Formula, Symmetry, Method, ρλ along the worst axis [×10⁻¹⁶ Ω m²]
NbSnTa14, "Cmmm, No. 65", r2SCAN meta-GGA, 14.8
In2Rh3Zr, "Cmmm, No. 65", r2SCAN meta-GGA, 75.9
AuHfNTi, "Cmcm, No. 63", r2SCAN meta-GGA, 40.7
Ga4Ir5Sc, "P4/mmm, No. 123", r2SCAN meta-GGA, 19.5
As6Sc5Y, "C2/m, No. 12", r2SCAN meta-GGA, 58.9
Cr2NZn, "R3m, No. 160", r2SCAN meta-GGA, 159
Ir3Rh3W2, "P-6m2, No. 187", r2SCAN meta-GGA, 12.4
GeNi2Y, "Pnma, No. 62", r2SCAN meta-GGA, 49.8
Ca6RuSb2, "P-62m, No. 189", r2SCAN+rVV10, 195
Sc5Pd4Ag, P4/mmm, r2SCAN meta-GGA, 10.7
Ga2MgRh3, "P4/mmm, No. 123", r2SCAN meta-GGA, 23.6
BiPdSr, "P-6m2, No. 187", r2SCAN+rVV10, 20.0